Computed values

Formula  Space group  Case  Functional  Remark  net moment change per monovacancy (ΔM_vac) [μ_B]
Sc2Zr8O19  P-4m2  neutral V_O  r2SCAN meta-GGA  unsure  0.00
MgMnTi2O6  R3  neutral V_Ti  r²SCAN+U  -  0.00